compound & symmetry & theory & remark & result \\
\hline
Al$_7$Ru$_2$ & P$\bar{3}$1m, trigonal & hybrid DFT (HSE06) & doubtful: it includes the strain energy of another functional's geometry & formation energy -0.31 eV per atom \\
Ni$_2$YB$_2$ & C2/c, monoclinic & DFT (r2SCAN) & - & volume 12.0 Å^3/atom \\
gamma′-Co$_3$Ti & - & rSCAN & doubtful & magnetic moment 0.69 μ_B/atom \\
YIn$_3$Sb$_2$S$_6$ & Cm, monoclinic & DFT (PBEsol) & - & hole effective mass (harmonic mean over directions) 0.315 m_0; VRH shear modulus G 16.72 GPa; polycrystalline Young's modulus (Hill) 42.92 GPa; Poisson's ratio (Voigt–Reuss–Hill average) 0.284; polycrystalline P-wave velocity 3.381 km/s \\